Computed values

We ran HSE06 (relaxed in HSE06) on N on O's site in amorphous In-Ga-Zn oxide (In:Ga:Zn = 2:3:1) (remark: a learned potential made the glass; not checked against measurements, and a related check on crystals missed) and found that its standard deviation over sites of the effective correlation energy U is 0.70 eV.